DFT results

Calculations on the reaction SiHN(C(CH3)(NCH(CH3)2))(CH(CH3)2)* → iPr-amd* + SiH* on Co(0001) (iPr-amd: N,N'-diisopropylacetamidinate) with rev-vdW-DF2 (remark: not checked against measurements) yield a Δ_rE for separately adsorbed species of -0.09 eV.
Calculations on the reaction Si2H6* + I* → SiH3SiH2* + HI* on Si-terminated hexagonal MoSi2(10-11) with optB88-vdW//rev-vdW-DF2 (remark: not checked against measurements; the surface itself rearranges; a bond is so stretched that an adsorbate may be little more than its pieces) yield a Δ_rE for separately adsorbed species of 0.75 eV.
With rev-vdW-DF2//r2SCAN+rVV10, we obtain for the reaction O-H* + Mo(NtBu)2(NMe2)2 → O-Mo(NtBu)2(NMe2)* + HNMe2 (Mo(NtBu)2(NMe2)2 = bis(tert-butylimido)bis(dimethylamido)molybdenum) at a full inhibitor layer of acetic acid (bound by AcOH + OH* → C2H3O2* + H2O; 3.4 per nm²), less one molecule per cell, on amorphous SiO2 surface bearing 4.1 OH groups per nm² (cell footprint 1.45 nm²) (remark: not checked against measurements; one patch of a glass that a learned potential made; the separated products may be too high; the slab has a lower form) a reaction energy to the fully separated products, referenced to the separated reactants of -0.75 eV.
Calculations on Rh(c-CH2CH2CHCHCH2CHCHCH)* → Rh* + c-CH2CH2CHCHCH2CHCHCH* on Rh(211) with optB88-vdW//rev-vdW-DF2 (remark: this method puts whole depositions too far uphill) yield a Δ_rE for separately adsorbed species of -0.06 eV.
With HSE06-D3(BJ)//r2SCAN+rVV10, we obtain for the reaction Cl* + H* → HCl(g) (recombinative desorption) at two bonded surface atoms (Ge-Cl and Sn-H) on otherwise H-covered Ge(110) (1.36 nm² cell) (remark: not checked against measurements) a net reaction energy to the desorbed, separated products of 1.69 eV, an energy change of reaction up to the adsorbed products of 1.40 eV and a desorption energy of the gaseous product of 0.30 eV.
With r2SCAN+rVV10//rev-vdW-DF2, we obtain for the dissociation of adsorbed AlH3Br into adsorbed AlH3 and Br on Mo(110) (remark: this method puts whole depositions too far uphill; a bond is so stretched that an adsorbate may be little more than its pieces) a Δ_rE for separately adsorbed species of -0.27 eV.
Calculations on the reaction Ir(CH2CHCHCH2)(Cp)* + O* → Ir(CH2CHCHCH2)* + cyclo[CH(O)CHCHCHCH]* on Ir(111) with optB88-vdW//rev-vdW-DF2 (remark: this method puts whole depositions too far uphill) yield a Δ_rE for separately adsorbed species of -2.45 eV.
With r2SCAN+rVV10, we obtain for the reaction [S]* + HfCp2Cl2 → Cl* + [S]Hf(C5H5)2Cl* (HfCp2Cl2 = dichlorobis(cyclopentadienyl)hafnium) at a full inhibitor layer of butanethiol (bound by BuSH → C4H9* + S* + ½ H2; 2.7 per nm²) on pristine W(110) (cell footprint 1.48 nm²) (remark: not checked against measurements) a reaction energy before product desorption, relative to the separated reactants of 0.29 eV.
Calculations on the dissociation of adsorbed CHNH2 into adsorbed CHNH and H on Cu(111) with r2SCAN+rVV10//rev-vdW-DF2 (remark: not checked against measurements) yield a Δ_rE for separately adsorbed species of -0.12 eV.
Calculations on the dissociation of adsorbed CH3CH(CH3)CH(CH3)CH3 into adsorbed CH3CH(CH3)C(CH3)CH3 and H on Ru(10-15) with optB88-vdW//rev-vdW-DF2 (remark: not checked against measurements) yield a Δ_rE for separately adsorbed species of -0.17 eV.
With r2SCAN+rVV10//rev-vdW-DF2, we obtain for Ti(CH3CH(CH2)CH3)Cl3* → TiCl3* + CH3CH(CH2)CH3* on the Al-terminated Al3Ti(110) surface (remark: this method puts whole depositions too far uphill; may include the slab's own magnetism) a Δ_rE for separately adsorbed species of 0.23 eV.
Calculations on the reaction Si-H* + Si2H6 → Si-SiH3* + SiH4 on Si(110), with one H on each top Si atom (1.25 nm² cell) with ωB97M-V//r2SCAN+rVV10 (remark: not checked against measurements) yield a reaction energy before product desorption, relative to the separated reactants of -0.44 eV, a reaction energy to the fully separated products, referenced to the separated reactants of -0.25 eV and a desorption energy of the gaseous by-product of 0.19 eV.
With rev-vdW-DF2, we obtain for the reaction Ta((CH3)3CN)* → Ta(CH3C(CH2)(CH3)N)* + H* on Si-terminated TaSi2(10-12) (remark: this method puts whole depositions too far uphill) a Δ_rE for separately adsorbed species of -0.03 eV.
Calculations on the reaction cyclo[CH2CH2CH2CHCHCH]* → chd* + H* on N/Ti-terminated TiN(100) (chd: 1,3-cyclohexadiene) with RPBE//rev-vdW-DF2 (remark: not checked against measurements) yield a Δ_rE for separately adsorbed species of 1.15 eV.
With PBE0-D3(BJ) on r2SCAN+rVV10 geometries, we obtain for the reaction As-As + H2O → As-OH + H-As of one molecule with one As-As bond in amorphous As2Se3 (at one 2.55 Å bond picked as typical, with the attacked As bonded to 2 Se and 1 As, and the leaving As to 2 Se and 1 As at angles of 101° and 103° to the bond) (remark: the same calculation in r2SCAN+rVV10 missed its lab check on reaction energies; a learned potential made the glass; the attacked bond doesn't fully break) a reaction energy ΔE referenced to the isolated molecule and the bare glass, negative if favorable of 1.26 eV.
Calculations on the reaction Si-C + HCl → Si-Cl + H-C of one molecule with one Si-C bond in CH2-bridged OSG (SiCOH) with CH2 at 25% of the bridging sites (modeled as Si32C16O48H32) (attack on Si bonded to 2 O and 2 C, cleaving one 1.87 Å bond to C that carries 2 H and 2 Si, at 109°, 110° and 111° to that bond, site chosen for low TS energy) with r2SCAN+rVV10 (remark: this method missed its lab check on reaction energies; the glass is a bond-switching model) yield a reaction energy ΔE referenced to the isolated molecule and the bare glass, negative if favorable of -0.07 eV.
Calculations on the reaction GeH2* → Ge* + H2(g) (elimination from an adsorbed fragment; the group's H leaves with one of its own H atoms) bridging neighbouring atoms of two dimers in one row (Ge and Ge) on otherwise H-covered Si(001)-2×1, with its top layer of Ge (2.36 nm² cell) with ωB97M-V//r2SCAN+rVV10 with a CCSD(T) cluster correction (remark: not checked against measurements) yield a net reaction energy to the desorbed, separated products of 0.61 eV, an energy change of reaction up to the adsorbed products of 0.58 eV and a desorption energy of the gaseous product of 0.03 eV.
Calculations on Cl atom transfer from adsorbed RuCl2(CO) to the Al-terminated RuAl(100) surface, leaving RuCl(CO)* with r2SCAN+rVV10//rev-vdW-DF2 (remark: this method puts whole depositions too far uphill) yield a Δ_rE for separately adsorbed species of -0.06 eV.
Calculations on the etch step *ZnF + HCl(g) → *ZnF-Cl + H (on 1 F) (HCl splitting its H-Cl bond) on fluorinated wurtzite ZnO(0001), with 5.6 bridging F per nm² (initial O–Zn bond lengths of 1.94, 2.01, 2.04 and 2.05 Å for one O at the site, 1.08 nm² cell) with r2SCAN+rVV10 (remark: not checked against measurements; the polar slab has an unscreened field) yield a product energy minus the sum of the isolated reactant energies of -1.20 eV.
Calculations on the reaction H(g) + CH3* → CH2* + H2(g) (abstraction by a radical) at a surface Si atom on otherwise H-saturated 4H-SiC(0001) (next to an H-covered Si atom, in-plane cell area 0.98 nm²) with ωB97M-V//r2SCAN+rVV10 (remark: not checked against measurements) yield a reaction energy with both reactants and products at infinite separation of -0.04 eV.
With r2SCAN+rVV10, we obtain for the reaction Hf-O + CH3OH → Hf-OCH3 + H-O of one molecule with one Hf-O bond in amorphous HfO2 (at one 2.17 Å bond picked as typical, with the attacked Hf bonded to 7 O, and the leaving O to 4 Hf at angles of 101°, 106° and 130° to the bond) (remark: this method missed its lab check on reaction energies; a learned potential made the glass; other bonds change too; the search is unsure in glasses with a metal; the attacked bond doesn't fully break) a reaction energy ΔE referenced to the isolated molecule and the bare glass, negative if favorable of 2.79 eV.
With rev-vdW-DF2//r2SCAN+rVV10, we obtain for the reaction O-H* + O-Sn(NMe2)3* → (O)2Sn(NMe2)2* + HNMe2 (later ligand exchange; following O-H* + Sn(NMe2)4 → O-Sn(NMe2)3* + HNMe2; the grafted Sn is bonded to two O of the surface) on amorphous InGaZnO4 with 6.9 OH groups per square nanometer (cell cross-section 1.16 nm² parallel to the surface) (remark: not checked against measurements; one patch of a glass that a learned potential made; other bonds change too) a net reaction energy to the desorbed, separated products of 2.15 eV, an energy change of reaction up to the adsorbed products of 0.52 eV and a desorption energy of the gaseous product of 1.63 eV.
With r2SCAN+rVV10//rev-vdW-DF2, we obtain for splitting of CCCHCC* into CHCC* + C2* on the mixed aluminum/rhodium-terminated RhAl(110) surface (remark: not checked against measurements) a Δ_rE for separately adsorbed species of 0.61 eV.